First-principles data

| Compound | Space group | System | Method | Remark | Result |
|---|---|---|---|---|---|
| AlN | - | Zn_Al–v_Al pair, charge -1, spin 3/2, about Cs symmetry, nucleus: Al with 4 N at 1.83 to 1.90 Å, 3.86 Å from the atom with the most spin, mean of 2 alike | HSE06 | - | ²⁷Al CQ -6.57 MHz; quadrupolar asymmetry parameter ηQ 0.59; spin-up minus spin-down electron count in the atom's Voronoi cell 0.003 electrons; PAW-sphere s spin population of the atom -0.003 electrons; l = 1 component of the spin population in the atom's PAW sphere -0.004 electrons; d-projected spin magnetization within the atom's PAW sphere 0.005 electrons |
| hydroxylated (001)-oriented monoclinic HfO2 surface with 7.6 × 10¹⁴ bridging OH/cm² | - | band of the antisymmetric Hf-O stretch of OH bonded to two Hf (4 modes per cell) at the reacting site after the step O-H* + MoO2Cl2 → O-MoO2Cl* + HCl, supercell cross-section 1.1 nm² | PBEsol | the product may have lower forms | mean length of the bonds involved in the stretch 2.109 angstrom |
| hexagonal La2O3 | - | Ca interstitial migration, path: the lowest for long-range travel within one plane, charge +2 | r2SCAN | it may have changed its form; not checked against measurements | activation energy for migration under +2% biaxial strain in the (001) plane 2.139 eV |
| conversion of [Hf(OH)4(H2O)2] to [Hf(C4H5NO4)(OH)2(H2O)3] in water with uptake of C4H7NO4 and release of H2O | - | ligand, in any protonation state: iminodiacetate | r²SCAN-D4/SMD//B3LYP-D4 with no outer waters | not checked against measurements, and ωB97M-V/SMD's mean absolute error on binding constants is 9.3 log units | log K value for the reaction at 25 °C 10.0 |
| the reaction HfNF3* → HfNF2* + F* on Hf/N-terminated HfN(100) | - | - | harmonic transition-state theory on rev-vdW-DF2 | this method missed its lab check on barriers | base-10 logarithm of the forward reaction rate constant in s⁻¹ at 200 °C -0.1; base-10 logarithm of the forward reaction rate constant in s⁻¹ at 300 °C 2.2; base-10 logarithm of the forward reaction rate constant in s⁻¹ at 400 °C 3.8; 300 °C reverse rate constant per site at unit coverages, log10(k/s⁻¹) 6.9 |
| Al2Pt | Fm-3m | vacancy-mediated Cd diffusion, substituting for Al, as a complex with a vacant Al site | optB86b-vdW on r²SCAN geometries | not checked against measurements | solute–vacancy binding energy (positive = attractive) 0.14 eV |
| initially bare 4H-SiC(11-20), after adsorbing 7.5 Cl per nm² | - | reaction 1/2 Cl2(g) → Cl(surface), 1.07 nm² cell | r²SCAN+rVV10 | this method missed its lab check on metals | mean ΔE_rxn from zero up to this coverage -2.42 eV; incremental reaction energy, averaged from 3.7 per nm² up to this coverage -2.39 eV |
| substrate-free ultrathin film of anatase-type TiO2 (parent space group I41/amd, (101) orientation, 6 cation layers) | - | 2×1, bare, 2 Ga for Ti and 1 O vacancy per cell (39 Å²), dopants in the cation layer just beneath the outermost one | r²SCAN+rVV10 | not checked against measurements | solution energy (taking up β-Ga2O3 and giving off rutile TiO2) 0.971 eV per Ga; doping-induced change in the vacuum level difference (dopant-side surface minus opposite surface) -0.08 eV |
| zinc-blende BP | F-43m | Pd_i | HSE06 | a lower state may be missing; this method missed its lab check on levels | ZPL (e⁻ capture at q = +1) 1.79 eV |
| additional He atom in a-MoN | - | in one cell, at the highest saddle of the easiest endless path, with nearby atoms Mo 1.77, N 1.93, Mo 2.24 Å away | r2SCAN | a learned potential made the glass; no mode is imaginary here, as the unstable one also moves the host | helium vibrational wavenumber in the fixed host (lowest of three modes) 148 1/cm; median of the three helium vibration frequencies in the frozen-host approximation 594 1/cm; helium vibrational wavenumber in the fixed host (highest of three modes) 1149 1/cm |
| clean (100)-oriented TiN surface | - | Si atom (in C3H9Si; bonded to 3 C, and to N of the surface) of the adsorbed product of the step SiMe3(NHSiMe3) → SiMe3* + NHSiMe3*, adsorbed at a surface density of 0.86 × 10¹⁴ per cm² | r²SCAN on r²SCAN+rVV10 geometries | the program warned about the relaxation's electronic state; the product may have lower forms; the hole is probably overscreened in this small cell | final-state Bader charge of Si, including the core-hole charge 2.08 e; screening electrons gained by the adsorbate with the core hole (Bader count, which overstates charge transfer) 0.69 |
| CoSi2(111) (bare, Si-Co-Si termination) | - | surface Si atom (bonded to 3 Co and 2 Si, and to Br and Ti of the adsorbate; 0.1 Å below the adsorbate-free surface's top heavy atom; one of 2 alike) beside intact adsorbed TiBr4, adsorbed at a surface density of 0.91 × 10¹⁴ per cm² | r²SCAN+rVV10 | partly dissociated, with a bond stretched by over 18%; at best metastable, as a reacted form is lower | shortest Si–Co bond length 2.18 angstrom; maximum bond distance r_max(Si–Co) 2.30 angstrom; min. Si-Si bond distance 2.55 angstrom; longest Si–Si bond length 2.57 angstrom; bond length between surface Si and adsorbate Br 2.47 angstrom; bond length between surface Si and adsorbate Ti 2.87 angstrom |